[r2SCAN+rVV10] yttrium- and phosphorus-codoped HfO2, space group Pbcn (No. 60), cation-site fractions 3.12% Y and 3.12% P, fully relaxed Hf30YPO64 supercell, one special quasi-random structure: mean Bader net atomic charge on yttrium = 2.26 e, mean Bader net atomic charge on hafnium = 2.73 e, mean Bader net atomic charge on phosphorus = 3.83 e, mean Bader net atomic charge on oxygen = -1.38 e
[PBEsol on r2SCAN geometries] cubic intermetallic OsAl (space group Pm-3m, No. 221), Pd-on-Os substitution (remark: not checked against measurements): defect formation energy of dissolved Pd, chemical potentials fixed by bulk Pd and bulk Os = -1.26 eV
[PBEsol on HSE06 geometries] GaN (gallium nitride), Fe-Mg pair (Fe_Ga–Mg_Ga), charge 0, spin 2, about Cs symmetry, nucleus: Fe with 4 N at 1.85 to 1.93 Å, part of the defect and with the most spin: net unpaired spin inside the atomic Voronoi polyhedron = 3.194 electrons
[optB88-vdW//rev-vdW-DF2] rearrangement cyclo[CH(CH3)CH2N(CH3)2SiHO]* → SiHOCH(CH2N(CH3)2)(CH3)* on Ni (111) (remark: the same calculation in rev-vdW-DF2 missed its lab check; only an estimate, as no saddle converged): activation energy from the adsorbed reactant = 0.37 eV